* CaBe2N2 (I4/mcm), carriers: holes, per-atom: 0.1: PBEsol superconducting critical temperature Tc at a hole concentration of 0.1 per atom 2.2 K, superconducting transition temperature from anisotropic theory with 0.1 holes per atom 2.9 K, electron-phonon coupling strength at a hole concentration of 0.1 per atom 0.44, logarithmic average phonon frequency ω_log at 0.1 holes per atom 35.6 meV